First-principles data

## corundum (aluminum oxide), Cd substituting for Al, charge 0, spin 1/2, about C1 symmetry, nucleus: Cd with 6 O at 2.03 to 2.23 Å, part of the defect, 2.18 Å from the atom with the most spin
r2SCAN on HSE06 geometries results
local spin population from Voronoi analysis: 0.134 electrons

## interstitial O near the interface of amorphous Al2O3 on amorphous SiO2, 5.5 Å into the amorphous Al2O3 from interface 2, bonded to 1 O at charge +2, bonded to 2 Al at charge -2
HSE06 hybrid DFT results
remark: one site in one model; a metastable level; the defect moves or rebonds away from this site; not converged with the cell's size; its depth differs with its charge; this method missed its lab check
thermodynamic transition level ε(-1/-2) relative to the valence band maximum of amorphous Al2O3: 1.86 eV
thermodynamic transition level (-1/-2), energy below the conduction band minimum of amorphous Al2O3: 3.58 eV
thermodynamic transition level ε(-1/-2) relative to the valence band maximum of amorphous SiO2: 2.35 eV
thermodynamic transition level (-1/-2), energy below the conduction band minimum of amorphous SiO2: 5.12 eV